Simulation summary

Within r²SCAN+rVV10//rev-vdW-DF2, I atom adsorbed on Ru(0001) at a CH<sub>3</sub> precoverage of 5.9 nm⁻² (slab cell with a surface area of 1.02 nm²) (remark: the same calculation in rev-vdW-DF2 missed its lab check on clean surfaces) is found to have an adsorption energy, with more negative values meaning stronger binding of -3.54 eV and a ΔE<sub>ads</sub> relative to the clean surface (positive = weaker adsorption) of 0.37 eV.